First-principles data

r²SCAN+rVV10 predicts that wurtzite GaN with Zn on 12.5% of the cation sites and compensating vacancies on 4.17% of the N sites (zero stress, one Ga42Zn6N46 special quasirandom structure (SQS), single-domain) (remark: this method missed its lab check) has a piezoelectric coefficient d33 of 3.2 pm/V, a piezoelectric coefficient d31 of -1.7 pm/V, a piezoelectric coefficient d15 of -3.9 pm/V and a clamped-film piezoelectric coefficient d33,f along c of 2.30 pm/V.